Computed values

detailed balance with unit sticking on rev-vdW-DF2 predicts that AlH3(N(CH3)3) adsorbed on Al/Cu-terminated θ-CuAl2(101) (remark: this method missed its lab check on binding energies; a bond is so stretched that an adsorbate may be little more than its pieces) has a log10 of the desorption rate constant in s⁻¹ (200 °C) of 5.3, a log10 of the desorption rate constant in s⁻¹ (300 °C) of 7.4 and a log10 of the desorption rate constant in s⁻¹ (400 °C) of 8.8.